Computed values

With PBEsol, we obtain for ordered Zn0.5Cd0.5Te in I-42d an a-axis lattice constant of 6.300 angstrom, a lattice parameter c of 12.49 angstrom, a calculated density of 5.803 g/cc, a mean nearest-neighbor separation of 2.679 angstrom and a smallest interatomic separation of 2.636 angstrom.

Calculations on GeSiCSn (11-20) in R3m (9.4 Å thin film) with PBE yield a γ_surf of 1.04 J/m2.

Calculations on PdNiGe2 in P21/m with PET-OMat-S (machine-learned potential) (remark: without LO-TO splitting) yield a top zone-centre optical mode of 246 cm⁻¹.

Calculations on LuInTa2O8 in P2 with PBEsol yield a computed widest DOS gap near the Fermi level EF of 3.600 eV and a computed energy of the lowest unoccupied state relative to the highest occupied state of 3.600 eV.